Computed values

Cu3LaAl2O6 in C2/m by r²SCAN (remark: doubtful: the cell and its end members may not have kept one structure) → ΔE_mix vs. R-3m CuAlO2 and R-3m CuLaO2 150.9 meV/atom
Cu3La2AlO6 in C2/m by PBEsol (remark: doubtful: the cell and its end members may not have kept one structure) → ΔE_mix vs. R-3m CuAlO2 and R-3m CuLaO2 107.6 meV/atom